Within DFT (LDA), WTaNbC3 (P3m1) is found to have a DOS near EF (about ±0.2 eV) of 0.390 states/eV per atom. Within DFT-PBE, L12 ScGa3 (Pm-3m) is found to have a DOS near EF (about ±0.2 eV) of 0.437 states/eV per atom, a mean Fermi velocity ⟨vF⟩ of 6.435 10⁵ m/s, a ħω_p (directional average) of 6.957 eV and a direction-averaged ρλ of 8.802 10⁻¹⁶ Ω m². Al2Mo (Fmmm) was studied in DFT-PBEsol, where its DOS near EF (about ±0.2 eV) equals 0.571 states/eV per atom, its mean Fermi velocity ⟨vF⟩ equals 6.256 10⁵ m/s, its ħω_p (directional average) equals 6.581 eV and its direction-averaged ρλ equals 7.829 10⁻¹⁶ Ω m². Ag2H2PCl (Amm2) was studied in PBE+D3(BJ), where its DOS near EF (about ±0.2 eV) equals 0.070 states/eV per atom. Within PW91, TaZr2C2N (P3m1) is found to have a DOS near EF (about ±0.2 eV) of 0.302 states/eV per atom. PtNi3Si4 (Pm) (-1.5% uniaxial strain along [010]) was studied in DFT-PBE, where its DOS near EF (about ±0.2 eV) equals 0.316 states/eV per atom, its strain energy Es equals 0.885 meV per atom and its tension-positive uniaxial stress equals -1.461 GPa. Within GFN1-xTB (tight binding), Ge2SiC (P-4m2) (+1% (001) biaxial strain) is found to have a DOS near EF (about ±0.2 eV) of 0.085 states/eV per atom, a strain energy Es of 1.706 meV per atom and a mean in-plane normal stress in the tension-positive convention of 1.529 GPa. HfNb3N4 (Imm2) (+2% (100) biaxial strain) was studied in DFT-r2SCAN, where its DOS near EF (about ±0.2 eV) equals 0.346 states/eV per atom, its strain energy Es equals 16.80 meV per atom and its mean in-plane normal stress in the tension-positive convention equals 12.21 GPa.